First-principles data

GeBiSbSe4 (space group R3m), sheet, 1 layer
functional: rev-vdW-DF2
remark: doubtful
energy of cleavage: 0.4 J m-2

Mn<sub>2</sub>SbPSe<sub>6</sub> (space group R3, No. 146)
functional: rVV10
atomic volume: 24 Å3/atom

Ta<sub>2</sub>CP (space group P4/mmm, No. 123)
functional: LDA
atomic volume: 13 Å3/atom

fcc Ru, neutral V<sub>Ru</sub>, simulation box of 27 atoms
functional: PBEsol
average nearest-neighbor outward relaxation at the defect site: 0.027 Å
maximum change in position of a host atom: 0.027 Å

PtCo<sub>2</sub>Si<sub>6</sub> (space group Immm, No. 71), neutral V<sub>Co</sub>, relative to the pure elements, supercell of 36 atoms
functional: PBE
energy of formation: 2.8 eV

PtPdGeSi (space group Pm)
functional: LDA
DOS within ~0.4 eV of E<sub>F</sub>: 0.265 states/eV per atom

HfTaN<sub>2</sub> (space group P-6m2, No. 187)
functional: r2SCAN
formation energy: -1.6 eV per atom

CoNiSi<sub>4</sub> (space group C2/m, No. 12), (100)-oriented surface, 6.2 Å thick
functional: r2SCAN
calculated energy gap: 0.0 eV

Cd₃SSeTe(0 1 0) (space group No. 8), 8.8 Å film
functional: PBE
mean nearest-neighbor separation: 2.595 Å
film thickness measured between the outermost atomic centers: 7.475 Å
minimum distance between any two atoms: 2.500 Å

CuAu-ordered Ga2SbAs (space group P-4m2)
functional: PBE
atomic volume: 27 Å3/atom

rock-salt MgS (space group Fm-3m), neutral Mg interstitial, 54-atom cell, Mg-rich
functional: PBE+D3
remark: doubtful: it includes the strain energy of another functional's geometry
energy of formation: 5.6 eV

Ag<sub>2</sub>CoSn (space group P4/nmm, No. 129)
functional: optB88-vdW
remark: doubtful: it includes the strain energy of another functional's geometry
formation energy: 0.1 eV per atom

TiMoS<sub>4</sub> (space group P-6m2, No. 187), N<sub>S</sub> (next to 3 Ti), substituted fraction x = 1/16
functional: PET-OMAD-S (machine-learned potential)
remark: doubtful: it includes the strain energy of another functional's geometry
substitution energy: 0.7 eV

NaLiCr<sub>2</sub>F<sub>8</sub> (space group Immm, No. 71)
functional: r2SCAN
magnetic moment: 0.5 μB per atom

ordered Ge<sub>0.25</sub>Si<sub>0.75</sub> (space group P3m1, No. 156), neutral V<sub>Si</sub> (site 2 of 9), simulation box of 48 atoms
functional: PBEsol
average nearest-neighbor outward relaxation at the defect site: -0.268 Å
maximum change in position of a host atom: 0.321 Å

TaMoSe<sub>4</sub> (space group Cm, No. 8), two-dimensional crystal, 2 ML
functional: r2SCAN+rVV10
energy of cleavage: 0.4 J m-2

cubic GaAgK₂F₆ (space group Fm-3m)
functional: PBE
maximum zone-centre phonon frequency ω<sub>max</sub> of the modelled cell: 512.1 cm-1

MoPt2-type VNi<sub>2</sub>, (001)-oriented surface, 11.3 Å thick
functional: PBEsol
work function φ: 5.0 eV

Cd2SSe (space group P-4m2), neutral S-on-Se antisite, under +1.5% of biaxial strain in the (001) plane, 32-atom cell
functional: PBEsol
average nearest-neighbor outward relaxation at the defect site: -0.086 Å
maximum change in position of a host atom: 0.086 Å

B2 LiMg
functional: PBE
DOS within ~0.4 eV of E<sub>F</sub>: 0.419 states/eV per atom

ordered Al<sub>0.25</sub>Ga<sub>0.75</sub>F<sub>3</sub> (space group Im-3m, No. 229)
functional: PBEsol
crystal density: 3.577 g/cm^3
mean nearest-neighbor separation: 1.866 Å
lattice parameter a: 7.553 Å
average bond length from Al to its 6 closest atoms: 1.837 Å
average bond length from Ga to its 6 closest atoms: 1.905 Å

double perovskite MgLa<sub>2</sub>TiO<sub>6</sub>
functional: PBE
minimum distance between any two atoms: 1.974 Å

antifluorite Li<sub>2</sub>Se, (111)-oriented surface, 13.7 Å thick
functional: PBE0@PBE
calculated energy gap: 4.7 eV

SiO2 (space group Cc), (010) surface, 13.1 Å film
functional: r2SCAN
ionization potential (IP): 6.6 eV
lab value: SiO2 (amorphous): ionisation energy = 9.4 eV

Pt, (111) film, about 14 Å thick
functional: PW91
DOS within ~0.2 eV of E<sub>F</sub>: 1.850 states/eV per atom

Fe5CoNi4 (space group P2/m), (110) surface, 6.4 Å film
functional: PBEsol
magnetic moment: 1.8 μB per atom

chi-WCo<sub>3</sub>, (0001)-oriented surface, 6.1 Å thick
functional: PBE
DOS within ~0.2 eV of E<sub>F</sub>: 0.985 states/eV per atom
spin polarisation near the Fermi level: -53.97 %
max. atomic spin moment m<sub>s</sub>: 0.742 μB

ordered Cd<sub>0.5</sub>Zn<sub>0.5</sub>O (space group R3m, No. 160), (11-20)-oriented surface, 3.4 Å thick
functional: PBE+D3(BJ)
ionization potential (IP): 5.6 eV

SnGeSb<sub>4</sub>Se<sub>8</sub> (space group Cm, No. 8), two-dimensional crystal, 2 ML
functional: LDA
remark: doubtful
work function φ: 5.7 eV

Cs<sub>3</sub>KP<sub>2</sub>O<sub>6</sub>F<sub>2</sub> (space group Pmn2<sub>1</sub>, No. 31)
functional: SevenNet-0 (machine-learned potential)
formation energy: -2.4 eV per atom

WS<sub>2</sub>, P<sub>S</sub> in a sheet, substituted fraction x = 1/24
functional: PBE
lattice parameter a: 3.191 Å
thickness d from the bottommost to the topmost atom: 3.216 Å
mean distance between the dopant and its 3 nearest neighbours: 2.455 Å
per-atom area change ΔA/A<sub>0</sub>: 0.308 %

HfVH4 (space group R-3m)
functional: PBE
remark: doubtful
magnetic moment: 0.2 μB per atom